[PBEsol] tetragonal CrW4Ta3 [P4/mmm]: electronic density of states near the Fermi level (within about 0.2 eV) = 0.478 states/eV per atom, Voigt–Reuss–Hill shear modulus = 105.1 GPa, isotropic Young's modulus in the Voigt–Reuss–Hill (VRH) scheme = 279.3 GPa, elastic stiffness constant C11 = 436.4 GPa, elastic stiffness constant C12 = 194.2 GPa, elastic stiffness constant C13 = 183.2 GPa
[PBEsol] Sn6Fe4Y, (001) film, thickness t ≈ 9 Å (ordered-cell indices), Si substitution at the outermost Sn sites: electronic density of states near the Fermi level (within about 0.2 eV) = 0.916 states/eV per atom, spin polarization around the Fermi energy = -29.22 %, largest atomic spin magnetic moment = 1.586 Bohr magnetons
[optPBE-vdW] orthorhombic Co2Sc7Se2 [Imm2], (010) surface, thickness t = 13.8 Å: electronic density of states near the Fermi level (within about 0.2 eV) = 1.016 states/eV per atom
[PBEsol] RuNi4Al5 [P4/mmm], (110) surface, 8.2 Å film: electronic density of states near the Fermi level (within about 0.2 eV) = 0.579 states/eV per atom